DFT results

elemental silicon, interstitial vanadium atom, charge 0, spin 5/2, about Td symmetry, nucleus: Si with 4 Si at 2.31 to 2.41 Å and 1 V at 2.49 Å, 2.49 Å from the atom with the most spin, mean of 4 alike
functional: r²SCAN on HSE06 geometries
remark: the ground state is unsure; the isotropic part lacks core polarization
isotropic ²⁹Si hyperfine coupling a: 5.40 MHz
axial ²⁹Si hyperfine coupling b (A∥ = a + 2b): 1.01 MHz